| crystal | symmetry | case | functional | result |
|---|---|---|---|---|
| SrMgZnGa2 | I-4m2 | -0.75% biaxial strain in the (110) plane | PET-MAD-S 1.6 (machine-learned potential) | lowest optical phonon frequency at Γ (imaginary shown as negative) 91.35 cm-1 |
| MgCu$_{2}$SiSe$_{4}$ | I$\bar{4}$2m, No. 121 | - | MACE-MPA-0 (machine-learned potential) | lowest optical phonon frequency at Γ (imaginary shown as negative) 60.63 cm-1 |
| ScZn2 | P6/mmm | -3% biaxial strain in the (0001) plane | r2SCAN | lowest optical phonon frequency at Γ (imaginary shown as negative) 118.2 cm-1 |
| Ni$_{2}$As | Fm$\bar{3}$m, No. 225 | - | PBEsol | lowest optical phonon frequency at Γ (imaginary shown as negative) 206.0 cm-1 |
| InAl$_{2}$N$_{3}$ | P3m1, No. 156 | +2% uniaxial strain along [0001] | PBEsol | lowest optical phonon frequency at Γ (imaginary shown as negative) 106.7 cm-1; average κ$_{L}$ at 300 K 74.03 W m⁻¹ K⁻¹; 300 K lattice thermal conductivity (LTC) transverse to the c axis 91.62 W m⁻¹ K⁻¹; lattice thermal conductivity in the c direction at 300 K 38.84 W m⁻¹ K⁻¹; isotopically pure lattice thermal conductivity κ$_{pure}$ at 300 K, averaged over x, y and z 74.44 W m⁻¹ K⁻¹ |
| Cs2TlCl3 | Immm | - | r2SCAN | lowest optical phonon frequency at Γ (imaginary shown as negative) -48.08 cm-1 |
| Hf$_{3}$AgCu$_{2}$ | P4/mmm, No. 123 | - | PBEsol | lowest optical phonon frequency at Γ (imaginary shown as negative) 59.40 cm-1 |
| ZrRuNiMg | F$\bar{4}$3m, No. 216 | - | MACE-MPA-0 (machine-learned potential) | lowest optical phonon frequency at Γ (imaginary shown as negative) 170.6 cm-1 |
| HfZrSnS$_{6}$ | Cm, No. 8 | - | rVV10 | lowest optical phonon frequency at Γ (imaginary shown as negative) 47.89 cm-1 |
| YNiP$_{2}$ | I$\bar{4}$m2, No. 119 | - | PBEsol | lowest optical phonon frequency at Γ (imaginary shown as negative) 170.2 cm-1; e-ph resistivity at 300 K (I ∥ ab) 20.03 μΩ cm; phonon-limited resistivity along the c axis at 300 K 19.65 μΩ cm; λ$_{e}$-ph 0.371; electronic mean free path at T = 300 K 8.453 nm |
| FePt$_{2}$Cd | P4/mmm, No. 123 | - | HSE06 | lowest optical phonon frequency at Γ (imaginary shown as negative) 73.47 cm-1 |
| MgRuPb2O6 | C2/m | - | PBEsol | lowest optical phonon frequency at Γ (imaginary shown as negative) 54.09 cm-1 |
| MgHfRuAu | F$\bar{4}$3m, No. 216 | - | PET-MAD-S 1.6 (machine-learned potential) | lowest optical phonon frequency at Γ (imaginary shown as negative) 115.0 cm-1 |
| RbBrCl$_{2}$ | R$\bar{3}$m, No. 166 | - | PBE0 | lowest optical phonon frequency at Γ (imaginary shown as negative) 44.43 cm-1 |
| CoPtB2 | Amm2 | on the lattice of CoNiB2 | PBEsol | lowest optical phonon frequency at Γ (imaginary shown as negative) 257.6 cm-1 |
| NaSnBr3 | Cmc21 | +1.5% biaxial strain in the (010) plane, other dimensions held | r2SCAN+rVV10 | lowest optical phonon frequency at Γ (imaginary shown as negative) 26.38 cm-1 |
| MgLaAg$_{2}$ | R$\bar{3}$m, No. 166 | - | WC | lowest optical phonon frequency at Γ (imaginary shown as negative) 86.16 cm-1 |
| TaRuPt$_{4}$ | F$\bar{4}$3m, No. 216 | - | HSE06 | lowest optical phonon frequency at Γ (imaginary shown as negative) -60.37 cm-1 |
| Ca$_{2}$FeWO$_{6}$ | Fm$\bar{3}$m, No. 225 | - | r2SCAN | lowest optical phonon frequency at Γ (imaginary shown as negative) -213.8 cm-1 |
| LaFeF6 | Fm-3m | +1.6% biaxial strain in the (110) plane, other dimensions held | r2SCAN | lowest optical phonon frequency at Γ (imaginary shown as negative) 48.34 cm-1 |
| ordered Ba$_{0.5}$Ca$_{0.5}$O | P6$_{3}$/mmc, No. 194 | - | LDA | lowest optical phonon frequency at Γ (imaginary shown as negative) 76.58 cm-1 |
| Nb$_{4}$TiMo$_{3}$ | P4/mmm, No. 123 | - | PBEsol | lowest optical phonon frequency at Γ (imaginary shown as negative) 47.53 cm-1; e-ph resistivity at 300 K (I ∥ ab) 20.49 μΩ cm; phonon-limited resistivity along the c axis at 300 K 34.98 μΩ cm; λ$_{e}$-ph 0.911; electronic mean free path at T = 300 K 3.546 nm |
| ZrPt$_{2}$S$_{2}$Se$_{4}$ | P3m1, No. 156 | - | HSE06+D3(BJ) | lowest optical phonon frequency at Γ (imaginary shown as negative) 35.66 cm-1 |
| CaY$_{2}$InS | P4/mmm, No. 123 | - | WC | lowest optical phonon frequency at Γ (imaginary shown as negative) 52.74 cm-1 |